* bare TiN(100), reaction TiI4 → TiI3* + I* at a full inhibitor layer of aniline (bound by aniline → C6H6N* + ½ H2; 4.5 per nm²), 1.78 nm² cell: r2SCAN+rVV10 (remark: an unconfirmed saddle) Bader charge on the reacting I atom in the transition state -0.59 e